* Ta₄AlSi (#97): WC density of electronic states g(E) within roughly 0.2 eV on either side of the Fermi level 0.626 states/eV per atom